DFT results

r2SCAN predicts that Zn substituting for Ni at the Σ5 (310)[001] symmetric tilt grain boundary in CsCl-type NiAl (1.29 solute atoms per nm²) (remark: not checked against measurements) has a lowest segregation energy relative to the same kind of site in bulk NiAl (negative if bound) of -0.64 eV.